Computed values

PBEsol gives U4ReOsAl6 (#164) (remark: doubtful: the cell and its end members may not have kept one structure) an alloy formation enthalpy from the P63/mmc parent compounds U2OsAl3 and U2ReAl3 of 1.081 meV atom⁻¹.